Simulation summary

| Formula | Space group | System | Functional | Result |
|---|---|---|---|---|
| MgInBi | F-43m | - | DFT (PBEsol) | volume 28.7 Å³/atom |
| In5GaAs3PSb2 | P1 | - | MACE-MPA-0+D3(BJ) (machine-learned potential) | longitudinal speed of sound in a polycrystal 3.915 km/s; transverse speed of sound in a polycrystal 1.958 km/s; elastic Debye temperature 212.6 K |
| AlBP<sub>2</sub> | P3m1 | +0.5% uniaxial strain along [1-100] | DFT (r2SCAN) | mean transverse strain -0.087 % |
| Gd<sub>3</sub>ZrO | P-4m2 | - | DFT (PBEsol) | lattice constant a 4.798 Å; lattice constant c 4.792 Å; density 8.717 g/cm³; mean distance to the nearest neighbour 2.595 Å; shortest distance from O to its first shell of neighbours 2.396 Å; longest distance from O to its first shell of neighbours 2.399 Å |